DFT results

Crystal	Space group	Method	Result
Na2ReN3	Cmc21	the study of doping limits (r2SCAN, against HSE06's band edges)	p-type dopability limit above the valence band edge 1.32 eV
Sn5O6	P21/c, monoclinic	HSE06	calculated minimum direct band gap 2.33 eV